DFT results

Calculations on a dilute Au solute in Zr4AlC3 (space group P63/mmc) with DFT (r2SCAN) yield an E_sol(Au_Al) of -0.34 eV, an E_sol(Au_Al) at the solubility limit of 0.69 eV and a relaxation volume of Au on the Al site of -0.5 Å^3.